Crystal  Theory  Shortest bond from adsorbate Al to surface Cu [Å]  Shortest bond from adsorbate Al to surface Al [Å]  Shortest bond from adsorbate N to surface Al [Å]  Al-N bond length within the adsorbate [Å]  C-N bond length within the adsorbate [Å]  Al-H bond length within the adsorbate [Å]
AlH(N(CH3)2) adsorbed on Al/Cu-terminated η2-CuAl(001) (axes b < c < a)  rev-vdW-DF2  2.60  2.68  1.98  1.99  1.49  1.61